[RPBE on r2SCAN geometries] HfC in Fm-3m, solute Ir atoms, chemical-potential range limited by precipitation of the pure elements or by vacancies forming spontaneously, without other compounds as competing phases (remark: the same calculation in r2SCAN missed its lab check): Q (V_Hf mechanism, equilibrium, Hf-rich, from the most stable site) = 11.30 eV, equilibrium activation energy for diffusion by the C vacancy mechanism, relative to its most stable site (Hf-rich limit) = 3.33 eV, equilibrium activation energy for diffusion by the Hf vacancy mechanism, relative to its most stable site (C-rich limit) = 10.18 eV, Q (V_C mechanism, equilibrium, C-rich, from the most stable site) = 6.69 eV